1. tetragonal MgZn<sub>4</sub>Se<sub>5</sub> (I-4): DFT (PBEsol) lowest zone-center optical phonon frequency (negative if imaginary) 72.22 cm^-1
2. PdAuBi4 (P21/c): MACE-MPA-0 (machine-learned potential) ΔE<sub>f</sub> -0.1 eV/atom
3. Ca6ZrSe8 (Fm-3m), neutral Ca interstitial, 30-atom cell: DFT (PBEsol) (remark: doubtful: the moment doesn't fit the electron count, so bands are partly filled on this k-mesh) total spin magnetic moment of the cell 0.577 Bohr magnetons, maximum local spin moment 0.269 Bohr magnetons
4. tetragonal Ti<sub>2</sub>Ni<sub>2</sub>Sn (P4<sub>2</sub>/mnm), neutral tin monovacancy, 40-atom cell, chemical potentials of the pure elements: DFT-LDA (remark: doubtful: it includes the strain energy of another functional's geometry) E<sub>form</sub> 4.0 eV
5. cubic HfCo<sub>2</sub>Al (Fm-3m), neutral cobalt monovacancy, 32-atom cell, chemical potentials of the pure elements: r2SCAN+rVV10 (remark: doubtful) E<sub>form</sub> 1.3 eV
6. CrB-type strontium monogermanide, (001) surface plane, slab thickness = 14.5 Å: DFT (r2SCAN) density of states N(E) averaged over approximately E<sub>F</sub> ± 0.2 eV 0.212 states/eV per atom
7. trigonal Y<sub>3</sub>IrRhPtZn<sub>3</sub> (P3), neutral yttrium monovacancy, 27 atoms per supercell: DFT (r2SCAN) density of states N(E) averaged over approximately E<sub>F</sub> ± 0.4 eV 0.444 states/eV per atom
8. CuZnAs (P-3m1), (0001) surface, 21.6 Å film: DFT (PBEsol) density of states N(E) averaged over approximately E<sub>F</sub> ± 0.2 eV 0.401 states/eV per atom
9. cubic Hf<sub>6</sub>Zr<sub>2</sub>N (Fm-3m), (111) surface plane, slab thickness = 15.4 Å: DFT (r2SCAN) work function φ 4.5 eV
10. WPt4 (I4/m): PET-MAD-S 1.6 (machine-learned potential) c<sub>44</sub> 132.8 GPa, Voigt-Reuss-Hill Poisson ratio ν<sub>VRH</sub> 0.313, longitudinal sound speed in the polycrystalline material 4.391 km s⁻¹, aggregate shear-wave velocity V<sub>S</sub> 2.293 km s⁻¹, Debye temperature (elastic) 308.0 K
11. trigonal Hf<sub>3</sub>TiSe<sub>8</sub> (P-3m1), bromine on the selenium site (site 3 of 4), 1 in every 24 substituted: r2SCAN+D3(BJ) cell parameter a 3.714 Å, mean dopant-site bond length (CN = 3) 2.804 Å, atomic volume change ΔΩ/Ω<sub>0</sub> 0.632 %
12. InGa5Se5S (Cm), sheet, 1 layer: HSE06+D3 (remark: doubtful) electron affinity χ 3.5 eV
13. tetragonal Ti<sub>3</sub>Ta<sub>2</sub>NbRu<sub>6</sub> (I4mm), neutral ruthenium monovacancy (site 1 of 3), 24-atom cell, chemical potentials of the pure elements: r2SCAN+SOC (remark: doubtful: it includes the strain energy of another functional's geometry) E<sub>form</sub> 1.8 eV
14. orthorhombic RuIn<sub>3</sub> (Pnma), (100) surface plane, slab thickness = 3.6 Å: HISS (remark: doubtful: it includes the strain energy of another functional's geometry) surface energy per unit area 0.9 J/m2
15. orthorhombic Pb<sub>5</sub>Sn<sub>2</sub>Se<sub>7</sub> (Immm), neutral tin on the selenium site (site 4 of 4), 28 atoms per supercell: DFT-LDA (remark: doubtful) total spin magnetic moment of the cell 0.000 Bohr magnetons, maximum local spin moment 0.000 Bohr magnetons
16. EuHgPb (P63mc), (10-10) surface, 4.3 Å film: DFT (PBEsol) net magnetic moment μ 2.4 μB/atom
17. orthorhombic IrAg<sub>2</sub>Zn<sub>8</sub> (Immm), (001) surface plane, slab thickness = 11.3 Å: hybrid DFT (HSE06) calculated band-gap energy 0.0 eV
18. W5Mo (C2/m): DFT (r2SCAN) density of states N(E) averaged over approximately E<sub>F</sub> ± 0.2 eV 0.432 states/eV per atom
19. monoclinic CsVS<sub>2</sub> (C2/c), (100) surface plane, slab thickness = 10.2 Å: DFT-LDA density of states N(E) averaged over approximately E<sub>F</sub> ± 0.2 eV 0.562 states/eV per atom, maximum local spin moment 0.564 Bohr magnetons
20. hexagonal HfZrB<sub>4</sub> (P6/mmm), (11-20) surface plane, slab thickness = 4.7 Å: DFT (PBEsol) surface energy per unit area 3.7 J/m2
21. tetragonal Na<sub>2</sub>HgSnSe<sub>4</sub> (I-4), (100) surface plane, slab thickness = 16.8 Å: DFT (r2SCAN) surface energy per unit area 0.2 J/m2
22. HfSnGe2O8 (C2/m), S substituting for O (next to 1 Ge, 1 Hf and 1 Sn), 1 in 24: hybrid DFT (HSE06) cell parameter a 9.217 Å, lattice constant b 6.217 Å, c-axis lattice parameter 4.682 Å, mean dopant-site bond length (CN = 3) 2.332 Å, atomic volume change ΔΩ/Ω<sub>0</sub> 3.704 %
23. delafossite PdCoO<sub>2</sub> (R-3m), (11-20) surface plane, slab thickness = 4.2 Å: DFT-LDA net magnetic moment μ 0.3 μB/atom
24. vacancy-ordered double perovskite rubidium hafnium chloride: DFT (PBEsol) cell parameter a 10.10 Å